[r2SCAN] orthorhombic Mo2AlCo5 (Amm2) (remark: doubtful): magnetic moment = 0.09 μ_B/atom
[r2SCAN] SrRuO3 (I4/mcm), -1.2% biaxial strain in the (100) plane: magnetic moment = 0.40 μ_B/atom [experimental value: unstrained SrRuO3 (orthorhombic): saturation moment per atom = 0.28 μB (low temperature)]
[LDA] BaNi3Si (P4/nmm), on the lattice of BaAu3Si: magnetic moment = 0.00 μ_B/atom
[HSE06] TaMnAl2 (P4/mmm), on the lattice of VMnAl2: magnetic moment = 0.81 μ_B/atom